Calculated properties

When the (100) surface of InBiS2 in P21/m (12.5 Å film) is calculated with rev-vdW-DF2, the density of states within about 0.2 eV of the Fermi level is 0.139 states/eV per atom.
When the (100) surface of SrInN in P4/nmm (3.8 Å film) is calculated with PET-MAD-S 1.6 (machine-learned potential), the surface energy is 0.7 J/m².
When In2Al2PAs3 in P-4m2 is calculated with DFT-r2SCAN, the lattice constant a is 4.123 Å, the lattice constant c is 11.70 Å, the density is 4.502 g/cm³, the mean distance to the nearest neighbour is 2.500 Å and the mean distance from P to its 4 nearest neighbours is 2.548 Å.
We ran DFT-HSE06 on tetragonal K1 Na2 O4 V1 in I-42m, #121 and found that its lattice constant a is 5.718 Å, its lattice constant c is 7.458 Å, its density is 2.724 g/cm³, its mean distance to the nearest neighbour is 1.991 Å and its shortest distance between two atoms is 1.705 Å.
When orthorhombic ordered Sc0.625Al0.375N in Pmmm, #47 is calculated with DFT-PBEsol, the energy of formation is -1.7 eV per atom.
We ran SevenNet-0 (machine-learned potential) on the monoclinic S2 Sc5(1 0 0) surface in C2/c, #15 (d_slab = 14.5 Å) and found that its surface energy is 1.1 J/m².
When monoclinic Ga2 In1 P3 in P2, #3 is calculated with DD-PBE0, the computed widest gap near the Fermi level is 1.782 eV and the computed gap between filled and empty levels is 1.782 eV.
We ran DFT-r2SCAN on a copper atom occupying a rhodium lattice site (CuRh) in tetragonal Mg1 Pt1 Rh2 in P4/mmm, #123 (1/16 substitution) and found that its substitution energy is 0.2 eV.